compound & space group & case & method & remark & result \\
\hline
W2GeSi3 & #38 & - & GGA-PBEsol & - & resistivity ρ at 300 K 14.7 micro-ohm cm \\
B33 NiTi & Cmcm & - & GGA-PBEsol & - & lowest zone-center optical phonon frequency (negative if imaginary) 155.1 cm^-1 \\
Mg5Se2Te3 & I-4m2 & - & r²SCAN & - & electron effective mass 0.22 mₑ \\
TiNbAlC & #164 & - & r²SCAN & - & volume per atom 14.2 Å^3/atom \\
MnCo2Pd & #99 & at 6 GPa & GGA-PBEsol & - & calculated E_gap 0.00 eV \\
NaBa2AgBr6 & #146 & - & GGA-PBEsol & - & average high-frequency dielectric constant 3.485; zero-frequency electronic refractive index (directional average) 1.867; refractive index difference ne − no -0.024 \\
Cd3ZnTeS3 & #25 & - & GGA-PBEsol & - & VRH shear modulus G 19.17 GPa; Hill-averaged Young's modulus 51.83 GPa; highest phonon frequency at q = 0 for the cell used in the calculation 287.6 cm^-1; alloy formation enthalpy from the Pmm2 parent compounds Cd3ZnS4 and Cd3ZnTe4 21.70 meV per atom; ν (Hill average) 0.352; longitudinal wave velocity of the polycrystalline aggregate 4.046 km/s \\
MgHgS2 & P-4m2 & -1% uniaxial strain along [100] & r²SCAN & without LO-TO splitting & highest Γ-point phonon frequency 350 cm^-1 \\
GeSi6C & R3m & at 10 GPa & r²SCAN & - & calculated E_gap 0.00 eV \\
Sc2MgO4 & #160 & - & MACE-MPA-0 (machine-learned potential) & - & lowest zone-center optical phonon frequency (negative if imaginary) 99.46 cm^-1 \\
VMnFeSn & #216 & - & GGA-PBEsol & - & lowest zone-center optical phonon frequency (negative if imaginary) 163.0 cm^-1 \\
CeCuGe & #194 & +1.6% biaxial strain in the (0001) plane, other dimensions held & PET-OMat-S (machine-learned potential) & without LO-TO splitting & highest Γ-point phonon frequency 207 cm^-1 \\